Calculated properties

the reaction SiCl2N(C(CH3)(NCH3))(CH3)* ⟶ SiClN(C(CH3)(NCH3))(CH3)* + Cl* on a NiSi(010) slab terminated by Ni and Si (cell axes ordered b < a < c) was studied in rev-vdW-DF2, where its Si–Cl distance in the transition state, breaking bond equals 2.77 Å, its abs(ν_imag) at the TS, rigid slab equals 42 1/cm, its net charge on the adsorbate at the saddle point (Bader partitioning) equals -1.73 e and its change in forward activation energy on including zero-point energy equals -0.02 eV.

Within rev-vdW-DF2, SiH3Cl* → SiH3* + Cl* on CoSi(100) (Co/Si-terminated) with 3.2 nm⁻² of preadsorbed N,N'-dimethylacetamidinate (1.56 nm² cell, Me-amd: N,N'-dimethylacetamidinate) (remark: the layer has a lower arrangement that the search missed) is found to have a Si–Cl distance in the transition state, breaking bond of 2.91 Å, an abs(ν_imag) at the TS, rigid slab of 393 1/cm, a net charge on the adsorbate at the saddle point (Bader partitioning) of -0.58 e and a change in forward activation energy on including zero-point energy of -0.06 eV.

Within rev-vdW-DF2, the reaction SiCl2* → SiCl* + Cl* on Si-terminated Mo5Si3(110) is found to have a Si–Cl distance in the transition state, breaking bond of 3.04 Å, an abs(ν_imag) at the TS, rigid slab of 89 1/cm, a net charge on the adsorbate at the saddle point (Bader partitioning) of -0.67 e and a change in forward activation energy on including zero-point energy of -0.01 eV.

Within rev-vdW-DF2, the surface reaction SiHCl3* → SiHCl2* + Cl* on silicon-terminated tetragonal MoSi2(112) precovered with 8.1 CO/nm² (1.24 nm² cell) (remark: the layer has a lower arrangement that the search missed; the barrier may be too high, as the path starts above the reactants' lowest state; the surface itself rearranges; counts from the reactant's rearranged layer; the top may be too high, as its layer is in a higher form than the reactant's; may include a further rebuilding of the surface; a lower path, on which other bonds change too, may exist) is found to have a Si–Cl distance in the transition state, breaking bond of 2.33 Å, an abs(ν_imag) at the TS, rigid slab of 114 1/cm, a net charge on the adsorbate at the saddle point (Bader partitioning) of -0.17 e and a change in forward activation energy on including zero-point energy of -0.03 eV.

the surface reaction SiH3Cl* → SiH3* + Cl* on silicon-terminated tetragonal WSi2(112) precovered with 4.8 CH3/nm² (1.24 nm² cell) was studied in rev-vdW-DF2 (remark: the barrier may be too high, as the path starts above the reactants' lowest state; the surface itself rearranges; the layer rearranges into a higher form than its reference, and a lower one may exist; DFT didn't follow the whole path), where its Si–Cl distance in the transition state, breaking bond equals 2.34 Å, its abs(ν_imag) at the TS, rigid slab equals 47 1/cm, its net charge on the adsorbate at the saddle point (Bader partitioning) equals -0.34 e and its change in forward activation energy on including zero-point energy equals -0.04 eV.

Within rev-vdW-DF2, the surface reaction SiClN(CH3)2* → SiN(CH3)2* + Cl* on the Si-terminated MnP-type RhSi(011) surface (axes b < a < c) is found to have a Si–Cl distance in the transition state, breaking bond of 2.50 Å, an abs(ν_imag) at the TS, rigid slab of 78 1/cm, a net charge on the adsorbate at the saddle point (Bader partitioning) of -0.31 e and a change in forward activation energy on including zero-point energy of -0.03 eV.

Within rev-vdW-DF2, the dissociation of SiBrCl2* into SiBrCl* and Cl* on the Si-terminated HfSi(210) surface (lattice parameters b < c < a) is found to have a Si–Cl distance in the transition state, breaking bond of 2.85 Å, an abs(ν_imag) at the TS, rigid slab of 94 1/cm, a net charge on the adsorbate at the saddle point (Bader partitioning) of -0.92 e and a change in forward activation energy on including zero-point energy of -0.01 eV.